Computed values

crystal, system, theory, remark, result
a-Si₃N₄ with 4.3 NH₂/nm² and 4.3 NH/nm², "(dimethylamino)dimethyl(octyl)silane adsorbed, simulation cell cross-section 2.33 nm²", transition-state theory on rev-vdW-DF2//r²SCAN+rVV10, not checked against measurements; one patch of a glass that a learned potential made; the slab has a lower form, Arrhenius activation energy of molecular desorption (250 °C) 0.85 eV; log10 of the rate constant of molecular desorption in s⁻¹ (150 °C) 10.0; log10 of the rate constant of molecular desorption in s⁻¹ (250 °C) 12.0
clean Ru(0001), "(1,3-cyclohexadiene)(p-cymene)ruthenium adsorbed on a full inhibitor layer of aniline (bound by aniline → C6H6N* + ½ H2; 1.9 per nm²), less one molecule per cell,, simulation cell cross-section 1.57 nm²", transition-state theory on optB88-vdW//r²SCAN+rVV10, not checked against measurements; crowded by its periodic images; with estimated vibrations, Arrhenius activation energy of molecular desorption (250 °C) 2.35 eV; log10 of the rate constant of molecular desorption in s⁻¹ (150 °C) -8.3; log10 of the rate constant of molecular desorption in s⁻¹ (250 °C) -2.9; log10 of the rate constant of molecular desorption in s⁻¹ (350 °C) 0.7
"methylated amorphous SiO2 (a model of SiOCH), with 2.8 Si-CH3 and 1.4 OH per nm²", "pivalic acid adsorbed, 1.45 nm² cell", transition-state theory on HSE06-D3(BJ)//r²SCAN+rVV10, not checked against measurements; one patch of a glass that a learned potential made; the slab may have a lower form, Arrhenius activation energy of molecular desorption (250 °C) 0.81 eV; log10 of the rate constant of molecular desorption in s⁻¹ (150 °C) 7.9; log10 of the rate constant of molecular desorption in s⁻¹ (250 °C) 9.8; log10 of the rate constant of molecular desorption in s⁻¹ (350 °C) 11.0; log10 of the rate constant of molecular desorption in s⁻¹ (450 °C) 11.9
clean Cu(111), "HfCl4 adsorbed on a full inhibitor layer of ethanethiol (bound by EtSH → C2H5S* + ½ H2; 6.1 per nm²), less one molecule per cell,, simulation cell cross-section 1.48 nm²", transition-state theory on r²SCAN+rVV10, "not checked against measurements; the inhibitors move aside, over an unknown barrier; with estimated vibrations", Arrhenius activation energy of molecular desorption (250 °C) 1.14 eV; log10 of the prefactor of molecular desorption in s⁻¹ (250 °C) 16.8; log10 of the rate constant of molecular desorption in s⁻¹ (150 °C) 3.3; log10 of the rate constant of molecular desorption in s⁻¹ (250 °C) 5.9; log10 of the rate constant of molecular desorption in s⁻¹ (350 °C) 7.6
clean W(110), "bis(cyclopentadienyl)dimethylhafnium adsorbed on a full inhibitor layer of aniline (bound by aniline → C6H6N* + ½ H2; 2.0 per nm²), simulation cell cross-section 1.48 nm²", transition-state theory on r²SCAN+rVV10, not checked against measurements; with estimated vibrations, Arrhenius activation energy of molecular desorption (250 °C) 0.88 eV; log10 of the prefactor of molecular desorption in s⁻¹ (250 °C) 17.8; log10 of the rate constant of molecular desorption in s⁻¹ (150 °C) 7.2; log10 of the rate constant of molecular desorption in s⁻¹ (250 °C) 9.3; log10 of the rate constant of molecular desorption in s⁻¹ (350 °C) 10.6
clean TiN(100), "MoCl5 adsorbed on a full inhibitor layer of 1,3-dimethylimidazol-2-ylidene (bound by IMe → C5H7N2* + ½ H2; 3.4 per nm²), simulation cell cross-section 1.78 nm²", transition-state theory on optB88-vdW//r²SCAN+rVV10, not checked against measurements; with estimated vibrations, Arrhenius activation energy of molecular desorption (400 °C) 4.08 eV; log10 of the rate constant of molecular desorption in s⁻¹ (250 °C) -20.0; log10 of the rate constant of molecular desorption in s⁻¹ (400 °C) -11.2; log10 of the rate constant of molecular desorption in s⁻¹ (550 °C) -5.7